When the complex formed by a substitutional Y impurity at the Hf site and a substitutional La impurity at the Hf site in HfO$_{2}$ (Pca2$_{1}$, No. 29) (charge -1, spin 1/2, about C1 symmetry, nucleus: Hf with 7 O at 2.04 to 2.25 Å, 4.07 Å from the atom with the most spin) is calculated with DD-PBE0 on HSE06 geometries (remark: this charge is never the stable one; the electron may be partly the host's own; the isotropic part lacks core polarization), the A$_{iso}$(¹⁷⁷Hf) is 15.3 MHz and the ¹⁷⁷Hf dipolar HFC A$_{dip}$ (A∥ = A$_{iso}$ + 2A_dip) is 4.78 MHz.